Calculated properties

When SrAuZn2Ga (Imm2) is calculated with HSE12+SOC, the calculated energy gap is 0.0 eV.